DFT results

| Compound | Space group | System | Functional | Remark | Result |
|---|---|---|---|---|---|
| hexagonal MgB2 | - | Ga_B, on 1 of 48 sublattice sites | r²SCAN+rVV10 | - | average DOS within approximately ±0.4 eV of the Fermi level 0.213 states/eV per atom |
| MgPbSSe | P2/m | Mg_Pb^{0} (next to 2 S and 4 Se), 32-atom supercell | DFT-HSE06 | - | theoretical widest gap in the density of states around EF 1.574 eV; theoretical HOMO-LUMO gap 1.574 eV |
| ScZrIn | - | film, in (100) orientation,, ~8 Å thick, outermost In replaced by Tl | DFT-HSE06 | - | electron work function 3.04 eV |
| α-BaZrP2O8 | C2/m | N_O (site 3 of 3), on 1 of 24 sublattice sites | r²SCAN+D3(BJ) | - | theoretical widest gap in the density of states around EF 2.961 eV; theoretical HOMO-LUMO gap 1.398 eV |
| La2Ni(110) surface | C2/m | 10.5 Å thick layer | DFT-PBEsol | - | average DOS within approximately ±0.2 eV of the Fermi level 1.301 states/eV per atom |
| UCuBi2 | P4/nmm | - | DFT-r2SCAN | not the ground state | theoretical band gap 0.00 eV |
| CuIn4 | P4/nbm | (001) surface, 5.8 Å film | DFT-PBEsol | - | average DOS within approximately ±0.2 eV of the Fermi level 0.463 states/eV per atom |
| Mg4ScZn5 | P4/mmm | - | HISS | doubtful | average DOS within approximately ±0.4 eV of the Fermi level 0.293 states/eV per atom |
| Cd4HgSeTe4 | Cm | - | MACE-MPA-0 (machine-learned potential) | - | average volume per atom 35.4 Å³ per atom |
| ScAg3P2O8 | C2/m | - | DFT-HSE06 | - | ρ 5.196 g cm⁻³; average nearest-neighbour interatomic distance 1.724 Å; unit cell dimension a 8.791 Å; b 5.526 Å; unit-cell parameter c 7.387 Å; β angle of the conventional unit cell 95.83 deg |
| Ta3Ni2(110) surface | I4/mmm | 8.9 Å thick layer | DFT-r2SCAN | - | γ_surf 2.60 J m⁻² |
| SrHfIr2Al(100) surface | I-4m2 | 8.5 Å thick layer | DFT-PBEsol | - | γ_surf 1.50 J m⁻² |